Calculations on ZrPtGe [F-43m, No. 216] with DFT (PBEsol) yield a CBM effective mass of 1.10 m_e.
Experimentally, SiO2 (amorphous) has an electron mass of 0.5 m_e (film, tunnelling effective mass, thermally grown thin oxide, Fowler-Nordheim tunnelling). With DFT-LDA, we obtain for stishovite (silicon dioxide) (-3.6% uniaxial strain parallel to [110]) a CBM effective mass of 0.46 m_e.
With DFT (PBE), we obtain for ordered CuI0.25Cl0.75 [P-43m, No. 215] a CBM effective mass of 0.20 m_e.
Calculations on YScGaN3 [P3m1, No. 156] with WC yield a CBM effective mass of 0.35 m_e.